Computed values

r2SCAN predicts that MnIrB (Amm2, No. 38) has a net magnetic moment μ of 0.14 μB per atom.
r2SCAN predicts that Ti2RuSi (P31m) has a net magnetic moment μ of 0.00 μB per atom.
r2SCAN gives In2WN4 (Pmma, No. 51) a net magnetic moment μ of 0.00 μB per atom.
HSEsol gives Li4SeS4 (C2/m) a net magnetic moment μ of 0.00 μB per atom.
r2SCAN gives In3Ti2N5 (Cmc21, No. 36) a net magnetic moment μ of 0.00 μB per atom.
r2SCAN+rVV10 predicts that CuRu2OI6 (Pc, No. 7) (remark: the magnetic order is undecided) has a net magnetic moment μ of 0.08 μB per atom.
HSE06 predicts that AlOF (Pnma) has a net magnetic moment μ of 0.00 μB per atom.
r2SCAN predicts that ordered Sn0.5Ge0.25Si0.25 (I-42d, No. 122) has a net magnetic moment μ of 0.00 μB per atom.
r2SCAN+rVV10 predicts that Ag2ZnPtS4 (C2/m, No. 12) has a net magnetic moment μ of 0.00 μB per atom.
r2SCAN predicts that MgSc2SiN4 (P21/m, No. 11) has a net magnetic moment μ of 0.00 μB per atom.
r2SCAN+rVV10 predicts that rocksalt lead polonide has a net magnetic moment μ of 0.00 μB per atom.
r2SCAN+rVV10 gives AgAsSe3 (C2/m, No. 12) a net magnetic moment μ of 0.00 μB per atom.
r2SCAN+rVV10 gives NiGaAlS4 (Imma, No. 74) a net magnetic moment μ of 0.00 μB per atom.
r2SCAN+U+rVV10 gives K2VO(SeO4)2 (Cc, No. 9) (remark: the magnetic order is undecided) a net magnetic moment μ of 0.00 μB per atom.
r2SCAN predicts that Li2O (Pnma) has a net magnetic moment μ of 0.00 μB per atom.
r2SCAN predicts that W2Mo2Fe3 (P6/mmm) has a net magnetic moment μ of 0.00 μB per atom.
r2SCAN predicts that CuGaO3 (R-3m, No. 166) has a net magnetic moment μ of 0.00 μB per atom.
r2SCAN gives Co2PdPtGe2 (P21/m, No. 11) a net magnetic moment μ of 0.27 μB per atom.
PBEsol gives YFe2SiC (Cmcm, No. 63) a net magnetic moment μ of 0.00 μB per atom.
r2SCAN predicts that FrDy2AlO5 (R-3c) (remark: 4f moments left out) has a net magnetic moment μ of 0.00 μB per atom.
r2SCAN gives magnesium dodecahydro-closo-dodecaborate (MgB12H12) (R-3, No. 148) a net magnetic moment μ of 0.00 μB per atom.
r2SCAN+rVV10 predicts that YNbPd2Se5 (P4/mmm, No. 123) has a net magnetic moment μ of 0.00 μB per atom.
r2SCAN predicts that orthorhombic triiron boride (Pnma, No. 62) has a net magnetic moment μ of 1.79 μB per atom.
r2SCAN+rVV10 gives PtSb2S4 (P4/ncc, No. 130) a net magnetic moment μ of 0.00 μB per atom.